* Ir(111) with a quarter monolayer of O adsorbed at fcc hollows in a (2×2) pattern, C atom (bonded to 2 H, N and C) of intact adsorbed HNEtMe, θ = 0.98 nm⁻²: r2SCAN ΔSCF on r2SCAN+rVV10 geometries (remark: not checked against measurements) core-level C 1s binding-energy shift (relative to C bonded to 2 H, N and C in gaseous HNEtMe, after adding the adsorbate-free surface's work function) -0.42 eV, initial-state part of the C 1s shift (relative to C bonded to 2 H, N and C in gaseous HNEtMe, after adding the adsorbate-free surface's work function) 1.83 eV, final-state (screening) part of the C 1s shift (relative to C bonded to 2 H, N and C in gaseous HNEtMe, after adding the adsorbate-free surface's work function) -2.25 eV
* β-Si3N4 (0001) facet functionalized with NH2 at 6.0/nm² and NH at 6.0/nm², W atom (in C8H20N3W; bonded to 3 N, and to N of the surface) of the adsorbed product of the step N-W(NtBu)2(NMe2)* + NH3 → N-W(NtBu)2(NH2)* + HNMe2 (earlier: W(NtBu)2(NMe2)2 binds at N-H and loses NMe2 as HNMe2), θ = 0.67 nm⁻²: HSE06 ΔSCF on r2SCAN+rVV10 geometries (remark: not checked against measurements; the product may have lower forms; less sure for a transition metal in a compound) core-level W 4f7/2 binding-energy shift (relative to W bonded to 4 N in gaseous W(NtBu)2(NMe2)2) -0.68 eV
* AlN(0001) with 75% of the surface Al atoms terminated by NH2 and 25% by NH3, after adsorption of 2.0 HCl/nm², periodic surface cell, 1.00 nm² in area: r2SCAN+rVV10 (remark: a rebuilt layer, which a real surface needn't reach; the polar slab has an unscreened field) highest occupied level of the slab's upper half (relative to vacuum) -5.74 eV, lowest unoccupied level of the slab's upper half (relative to vacuum) -1.32 eV
* single Mn atom adsorbed on the Al(111) surface at a biaxial tensile strain of 1.5%: RPBE (remark: the same calculation in r2SCAN+rVV10 missed its lab check on metal adatoms) adsorption energy from the free atom (negative if bound) -1.933 eV
* Al(CH3)3 adsorbed on Mo(110) precovered with 5.3 I per nm², 1.12 nm² cell: rev-vdW-DF2 (remark: this method missed its lab check on clean surfaces; an adsorbed state may be short-lived; it binds differently on the clean surface) change in adsorption energy from the clean surface (positive if weaker) 1.39 eV
* divanadium nitride (V2N) (P-31m), Os diffusion by exchange with a vacancy, replacing vanadium, with a vanadium-site vacancy as its partner: optB86b-vdW on r2SCAN geometries (remark: not checked against measurements; activation energies built on it missed their lab check) migration barrier (within the (001) plane) 2.91 eV, upper bound on the migration barrier (in all three dimensions) 4.04 eV, top of the highest hop in which the guest moves (above the lowest guest-vacancy pair) 2.91 eV
* C vacancy with added 2 H near the interface of nitrided SiO2 on the polar faces of 4H-SiC, 3.8 Å deep on the 4H-SiC side of interface 1, nitrided SiO2/Si-face 4H-SiC(0001): HSE06 (remark: one site in one model; this method missed its lab check) transition level above valence band of 4H-SiC (+2/+1) 1.47 eV, transition level above valence band of 4H-SiC (+1/0) 1.58 eV, transition level above valence band of 4H-SiC (0/-2) 2.96 eV
* molybdenum diffusion along the CSL heterointerface of Cu(111) and β-phase Si3N4(0001), lattices matched 9:1 by surface cells, in-plane rotation 0°, Si3N4 lattice strained to fit by -0.3% and -0.3%: RPBE (remark: the same calculation in r2SCAN missed its lab check; an idealized interface) energy of the substitutional Mo above the most stable state of Mo there 0.00 eV, energy of the pair of substitutional Mo and a vacancy on Cu sites above the most stable state of Mo there 0.76 eV, energy of the Mo interstitial or interstitialcy above the most stable state of Mo there 0.22 eV